DFT results

Within CHGNet 0.3.0 (machine-learned potential), Sn₃AlAu₂Ag₁₀ (Pmm2) (far pair) is found to have a pair interaction energy (negative = attractive) of 0.174 eV.